DFT results

r²SCAN gives ErCl3 in C2/m a volume of 31.1 Å³ per atom.